{"formula": "Y6PdBr10", "sg": "P-1", "case": "at 600 K", "xc": "r2SCAN+rVV10", "κ_ph ∥ a [W/(m·K)]": 0.58, "lattice thermal conductivity along the b axis [W/(m·K)]": 0.51, "phonon thermal conductivity parallel to c [W/(m·K)]": 0.48}
{"formula": "AuCaAs", "sg": "P63/mmc, no. 194", "case": "calculated at 300 K", "xc": "r2SCAN", "remark": "metallic, and in good metals electrons carry most of the heat; the lattice part leaves out scattering by electrons, so may be too high", "lattice thermal conductivity (k_L) [W/(m·K)]": 1.8, "isotopically pure κ_ph [W/(m·K)]": 1.8, "κ_L at 100 nm grain size [W/(m·K)]": 1.3, "thermal diffusivity α (lattice only) [mm²/s]": 0.99, "C_V/V [MJ/(m³ K)]": 1.79, "heat-capacity-weighted anharmonic phonon linewidth as a percentage of frequency": 3.5}